Simulation summary

Within r2SCAN meta-GGA, Ga2S2Te (I41md) ((110)-plane biaxial strain: +1.5%) is found to have a frequency of the lowest Γ-point optical mode (negative values denote imaginary frequencies) of 50.98 cm⁻¹, a mean high-frequency relative permittivity of 5.730 and a polarization-averaged long-wavelength refractive index of 2.394.
Within r2SCAN meta-GGA, Sc2O2Se (P-3m1) (-3% uniaxial strain along [0001], other dimensions held) is found to have a frequency of the lowest Γ-point optical mode (negative values denote imaginary frequencies) of 168.9 cm⁻¹.
In3PtLa (I4mm) ((001)-plane biaxial strain: -1%) was studied in r2SCAN meta-GGA, where its frequency of the lowest Γ-point optical mode (negative values denote imaginary frequencies) equals 34.20 cm⁻¹.
AuCaSr2 (P4mm) was studied in SevenNet-0 (machine-learned potential), where its frequency of the lowest Γ-point optical mode (negative values denote imaginary frequencies) equals 34.57 cm⁻¹.
HfW3Se4Te4 (Pmm2) was studied in rVV10, where its frequency of the lowest Γ-point optical mode (negative values denote imaginary frequencies) equals 18.57 cm⁻¹.
Au3WMg2 (P4/mmm) was studied in MACE-MPA-0 (machine-learned potential), where its frequency of the lowest Γ-point optical mode (negative values denote imaginary frequencies) equals 48.55 cm⁻¹.
Within r2SCAN meta-GGA, cupric oxide (P42/mmc) (+4.5% biaxial strain parallel to (100), zero out-of-plane strain) is found to have a frequency of the lowest Γ-point optical mode (negative values denote imaginary frequencies) of 171.4 cm⁻¹.
CoAl4 (R-3m) was studied in PET-OMat-S (machine-learned potential), where its frequency of the lowest Γ-point optical mode (negative values denote imaginary frequencies) equals 77.18 cm⁻¹.
Within HSE12s, Bi2Pb3Ca2O2 (P-4m2) is found to have a frequency of the lowest Γ-point optical mode (negative values denote imaginary frequencies) of -109.2 cm⁻¹.
Zn7S4Se3 (R3m) was studied in Stillinger-Weber (force field), where its frequency of the lowest Γ-point optical mode (negative values denote imaginary frequencies) equals 34.93 cm⁻¹.
Within DFT (PBEsol), Zr2Nb (P6/mmm) (in the unit cell of HfZr2) is found to have a frequency of the lowest Γ-point optical mode (negative values denote imaginary frequencies) of -67.13 cm⁻¹.
wurtzite-derived Mg2PN3 was studied in DFT (PBEsol), where its frequency of the lowest Γ-point optical mode (negative values denote imaginary frequencies) equals 231.6 cm⁻¹, its average κ_L at room temperature equals 25.39 W/(m K) and its directionally averaged lattice thermal conductivity at room temperature without isotope scattering equals 26.02 W/(m K).
Al3Ga4PAs6 (R3m) (in the unit cell of In4Al3PAs6) was studied in r2SCAN meta-GGA, where its frequency of the lowest Γ-point optical mode (negative values denote imaginary frequencies) equals 38.46 cm⁻¹.
yttrium scandate (Imma) was studied in r2SCAN+D3(BJ)-ATM, where its frequency of the lowest Γ-point optical mode (negative values denote imaginary frequencies) equals -102.4 cm⁻¹, its mean high-frequency relative permittivity equals 4.348 and its polarization-averaged long-wavelength refractive index equals 2.085.
γ-indium monoselenide ([1-100] axis strained uniaxially by -3%) was studied in DFT-LDA, where its frequency of the lowest Γ-point optical mode (negative values denote imaginary frequencies) equals 39.49 cm⁻¹.
SnNi (P63/mmc) ([0001] axis strained uniaxially by -0.75%) was studied in r2SCAN meta-GGA, where its frequency of the lowest Γ-point optical mode (negative values denote imaginary frequencies) equals 135.8 cm⁻¹.
Within r2SCAN meta-GGA, YNiAgZn (R3m) is found to have a frequency of the lowest Γ-point optical mode (negative values denote imaginary frequencies) of 95.41 cm⁻¹.
Ga2InSb3 (Cmc21) was studied in PET-MAD-S 1.6 (machine-learned potential), where its frequency of the lowest Γ-point optical mode (negative values denote imaginary frequencies) equals 36.33 cm⁻¹, its average κ_L at room temperature equals 12.25 W/(m K) and its directionally averaged lattice thermal conductivity at room temperature without isotope scattering equals 12.35 W/(m K).
Within SevenNet-0 (machine-learned potential), Ru3Sb (P63/mmc) is found to have a frequency of the lowest Γ-point optical mode (negative values denote imaginary frequencies) of -91.09 cm⁻¹.
Within MACE-MPA-0 (machine-learned potential), Cs3SeO4H (P-43m) (in the unit cell of Cs3SO4H) is found to have a frequency of the lowest Γ-point optical mode (negative values denote imaginary frequencies) of -29.46 cm⁻¹.
Within r2SCAN meta-GGA, In9Al3Ru4 (P1) ((001)-plane biaxial strain: +1.2%) is found to have a frequency of the lowest Γ-point optical mode (negative values denote imaginary frequencies) of 47.71 cm⁻¹.
silicon carbide (P3m1) was studied in HSE06 hybrid DFT, where its frequency of the lowest Γ-point optical mode (negative values denote imaginary frequencies) equals 171.2 cm⁻¹.
InMn2AgTe4 (I-42m) was studied in r2SCAN meta-GGA, where its frequency of the lowest Γ-point optical mode (negative values denote imaginary frequencies) equals 37.92 cm⁻¹.
Within DFT-LDA, In4PAs2Sb (P-4m2) is found to have a frequency of the lowest Γ-point optical mode (negative values denote imaginary frequencies) of 38.08 cm⁻¹.